First-principles data

GdMoO4Cl (space group C2/m, No. 12)
functional: HSE06
calculated Eg^dir: 4.27 eV
calculated E_gap with SO coupling: 3.91 eV

ZrNi2Si2 (space group I4/mmm, No. 139), Cl in an interstitial position
functional: r2SCAN
V(host + one Cl atom) − V(host): 22.5 Å3
Cl-induced change in net cell magnetic moment (one atom added): 0.00 μ_B

brannerite-type MnV2O6 (space group C2/m, No. 12)
functional: r2SCAN+rVV10
G-modulus: 55 GPa
Young's modulus (Y): 140 GPa

Bi7WSb24S48 (space group Cm, No. 8)
functional: r2SCAN+rVV10
calculated density: 5.11 g/cc
ΔE vs. competing phases: 58 meV/atom
cohesive energy: 3.32 eV per atom